DFT results

CrHPO3·2H2O (space group P212121) was studied in r2SCAN+U, where its largest spin moment within a sphere equals 3.11 μB, its mean spin splitting in the top 1 eV of filled states equals 0.001 eV, its mean spin splitting in the bottom 1 eV of empty states equals 0.006 eV and its best other order less best altermagnet equals 0.2 meV per magnetic atom.

Cs$_2$HgBe$_2$I$_6$ (space group P$\bar{1}$) was studied in r2SCAN+rVV10, where its mean Bader basin volume (Cs) equals 40.3 Å³, its mean Bader basin volume (Hg) equals 43.6 Å³, its mean Bader basin volume (Be) equals 2.7 Å³ and its mean Bader basin volume (I) equals 52.4 Å³.